Simulation summary

At the r2SCAN meta-GGA level, Se on the I site (site 2 of 2) in a sheet of Bi2STeI2 (1 in 12) shows a substitution energy of 1.44 eV.
At the HSE06 hybrid DFT level, Ag on the Ni site in SrNi2Ge in P6_3/mmc (1 in 16) shows a substitution energy of 0.80 eV.
According to DFT (PBEsol), a (100)-oriented film of Y4ScSb5 (about 14 Å thick ({310} on the underlying cubic axes), with La for the outermost Y) has a work function of 3.67 eV.
At the r2SCAN meta-GGA level, the (0001) face of trigonal Na3InCl6 (12.4 Å film) shows a calculated band gap of 4.52 eV.
According to r2SCAN meta-GGA, a neutral Pb vacancy (site 3 of 3) in Pb6SnS7 in Immm (28-atom cell) has a mean outward shift of the defect site's first shell of neighbours of 0.100 Å and a largest shift of a host atom of 0.333 Å.
At the PET-MAD-S 1.6 (machine-learned potential) level, Cu2SiSe3 in Imm2 shows a lowest optical phonon at the zone centre (negative if imaginary) of 59.62 cm⁻¹.
At the HSE06 hybrid DFT level, a neutral La-on-Hf antisite in NaLaHf2O6 in Imm2 (30-atom cell) shows a calculated widest gap near the Fermi level of 3.554 eV, a calculated gap between filled and empty levels of 1.873 eV, a net spin moment of the cell of 1 μB and a largest spin moment on one atom of 0.538 μB.
At the HSE06 hybrid DFT level, Ga2Al5PAs6 in Cm shows a calculated widest gap near the Fermi level of 2.030 eV and a calculated gap between filled and empty levels of 2.030 eV.